| Crystal | Symmetry | Case | Functional | Remark | Result | measured |
|---|---|---|---|---|---|---|
| Ta5MoN6 | P-62m | - | r2SCAN | - | basal-plane resistivity due to electron-phonon scattering at 300 K 27.24 uOhm cm; phonon resistivity ρph parallel to c at T = 300 K 35.06 uOhm cm; electron-phonon coupling parameter 0.280; conduction-electron mean free path at 300 K 9.404 nm | - |
| AlB2-type hafnium diboride | - | - | PBEsol | - | basal-plane resistivity due to electron-phonon scattering at 300 K 4.434 uOhm cm; electron-phonon coupling parameter 0.122; conduction-electron mean free path at 300 K 48.50 nm | resistivity 10 μΩ cm |
| ScNiSi | P-62m | on the lattice of ScNiAl | PBEsol | - | basal-plane resistivity due to electron-phonon scattering at 300 K 46.01 uOhm cm; phonon resistivity ρph parallel to c at T = 300 K 21.09 uOhm cm; electron-phonon coupling parameter 0.245; conduction-electron mean free path at 300 K 7.482 nm | - |
| ScRhAg2 | I4/mmm | - | r2SCAN | - | basal-plane resistivity due to electron-phonon scattering at 300 K 15.13 uOhm cm; phonon resistivity ρph parallel to c at T = 300 K 9.397 uOhm cm; electron-phonon coupling parameter 0.208; conduction-electron mean free path at 300 K 14.64 nm | - |
| Ta3W2Mo | P4/mmm | - | r2SCAN | - | basal-plane resistivity due to electron-phonon scattering at 300 K 6.562 uOhm cm; phonon resistivity ρph parallel to c at T = 300 K 8.095 uOhm cm; electron-phonon coupling parameter 0.424; conduction-electron mean free path at 300 K 11.22 nm | - |
| Ti5WSb2 | P-4m2 | - | PBEsol | doubtful | basal-plane resistivity due to electron-phonon scattering at 300 K 118.0 uOhm cm; phonon resistivity ρph parallel to c at T = 300 K 166.6 uOhm cm; electron-phonon coupling parameter 1.319; conduction-electron mean free path at 300 K 0.863 nm | - |
| V2AuCu | P4mm | - | r2SCAN | doubtful | basal-plane resistivity due to electron-phonon scattering at 300 K 69.96 uOhm cm; phonon resistivity ρph parallel to c at T = 300 K 117.7 uOhm cm; electron-phonon coupling parameter 1.466; conduction-electron mean free path at 300 K 1.311 nm | - |
| SrAg2Al3 | P6/mmm | - | r2SCAN | - | basal-plane resistivity due to electron-phonon scattering at 300 K 13.09 uOhm cm; phonon resistivity ρph parallel to c at T = 300 K 8.737 uOhm cm; electron-phonon coupling parameter 0.300; conduction-electron mean free path at 300 K 15.69 nm | - |